Computed values

Ca3Au2As (P-3m1) was studied in r²SCAN, where its average net Bader charge per Ca atom equals 1.40 e, its average net Bader charge per Au atom equals -1.23 e and its average net Bader charge per As atom equals -1.74 e.
GeVO4 (I4_1md, No. 109) was studied in GW (G₀W₀@r2SCAN), where its computed VBM–CBM gap equals 1.71 eV.
MgHg4Se5 (I-4m2, No. 119) was studied in r2SCAN+rVV10, where its avg. Bader vol. (Mg) equals 6.9 Å³, its avg. Bader vol. (Hg) equals 27.2 Å³ and its avg. Bader vol. (Se) equals 33.6 Å³.
Y2SiO4Se (Pbcm, No. 57) was studied in r²SCAN, where its B equals 117 GPa.